First-principles data

[DFT (r2SCAN)] tetragonal ordered Cd0.2Zn0.8Te (I-4m2, tetragonal): computed smallest direct gap = 1.581 eV